- ordered Mg₀.₅Cd₀.₅SnSb₂ in I4̄, #82: DFT-PBEsol volume 34.3 Å³ per atom
- TaIrP in Pnma, #62: LAK calculated band gap 0.00 eV
- CuIn₃Sb₂S₂ in P4̄m2, #115: DFT-HSE06 (remark: doubtful: it includes the strain energy of another functional's geometry) formation energy -0.33 eV per atom
- CaS₂ in P3̄m1, #164: r2SCAN+D3(BJ) density 2.481 g/cm³, mean distance to the nearest neighbour 2.778 Å, lattice constant a 4.364 Å, lattice constant c 4.228 Å, shortest distance from Ca to another atom 2.778 Å
- Nb₂MoSe₄Te₂ in P3m1, #156, -1.5% uniaxial deformation along [11̄00]: DFT-r2SCAN calculated band gap 0.00 eV
- ordered K₀.₅Na₀.₅TaO₃ in Amm2, #38, +3% biaxial strain parallel to (100), zero out-of-plane strain: DFT-PBEsol mean distance to the nearest neighbour 2.079 Å, shortest distance from K to its first shell of neighbours 2.780 Å, longest distance from K to its first shell of neighbours 3.003 Å
- Rh₂Pt₃ in R3̄m, #166: TM density of states within about 0.2 eV of the Fermi level 1.642 states/eV per atom
- Nb₂GeO₆ in C2/c, #15: DFT-PBEsol mean electron effective mass 1.37 electron masses
- LaNi₄Si in Cmmm, #65: AM05 reflectance at 589 nm 59.05 %, refractive index at 589 nm 2.452, extinction coefficient at 589 nm 3.469, refractive index at 193 nm 1.502, extinction coefficient at 193 nm 1.875
- Mg₂Hg₃Zn₂Se₇ in R3m, #160: TASK calculated band gap 0.99 eV
- Cd4HgZnS6 in P3m1: DFT-PBEsol volume 23.9 Å³ per atom
- LaScSb in I4/mmm, #139: DFT-r2SCAN density of states within about 0.2 eV of the Fermi level 1.308 states/eV per atom
- ordered K₀.₅Rb₀.₅SeO₄F in P1, #1, (010) in-plane biaxial strain of -2%: DFT-HSE06 volume 17.4 Å³ per atom
- Ni₅CdAs in P4/mmm, #123: PET-OMat-S (machine-learned potential) formation energy -0.04 eV per atom
- Ca₂MnO₃ in Immm, #71, uniaxial ε_[010] = +3.6%, ε_⊥ = 0: rigid-ion Morse (force field) energy relative to the unstrained cell 11.31 meV/atom, uniaxial stress, positive in tension 7.226 GPa
- Fe₇Ni in Cmmm, #65: EAM (force field) (remark: without LO-TO splitting) highest zone-center phonon frequency 403 cm⁻¹
- AuCu3-type LaPd₃: DFT-r2SCAN density of states within about 0.2 eV of the Fermi level 0.232 states/eV per atom, mean Fermi velocity 7.873 10⁵ m/s, shear modulus (Hill average) 47.15 GPa, Young's modulus (Hill average) 125.0 GPa, elastic constant C11 176.1 GPa, elastic constant C12 91.30 GPa
- Sn₂GeTeSe₃ in P1, #1, P1 configuration, 46% heteroatomic pairs: DFT-HSE06 density of states within about 0.4 eV of the Fermi level 0.287 states/eV per atom
- MoW₂Ge in Ama2, #40: DFT-PBEsol density of states within about 0.2 eV of the Fermi level 0.474 states/eV per atom
- KSbF₆ in Fm3̄m, #225: GW (G₀W₀@PBE) calculated band gap 10.46 eV
- Cd₂Pb₃Sn₃S₈ in Pmm2, #25, +1% uniaxial deformation along [100]: DFT-PBEsol volume 23.4 Å³ per atom
- cubic quadruple perovskite CaMn₇O₁₂: DFT-r2SCAN (remark: not the ground state) formation energy -2.27 eV per atom
- ordered Sr₀.₅Ca₀.₅RuO₃ in P4/mmm, #123, cell parameters taken from SrCaSn₂O₆: DFT-r2SCAN reflectance at 589 nm 12.24 %, refractive index at 589 nm 1.910, extinction coefficient at 589 nm 0.487, refractive index at 193 nm 1.648, extinction coefficient at 193 nm 1.224
- MgSn₅O₆ in P4mm, #99: rev-vdW-DF2 volume 17.9 Å³ per atom